Computed values

Si(100)-(2×1), with one OH and one H on each dimer, and every OH on the same side of the row, Sn atom (bonded to 4 Cl, and to O of the surface) of intact adsorbed SnCl4, coverage 0.85 per nm² by HSE06 ΔSCF on r2SCAN+rVV10 geometries (remark: not checked against measurements; the surface is metastable, as it has a lower form; at best metastable, as a reacted form is lower; less sure, as electrons probably drifted into a level that the hole pulls down) -> Sn 3d5/2 binding energy shift relative to Sn bonded to 4 Cl in gas-phase SnCl4 -2.78 eV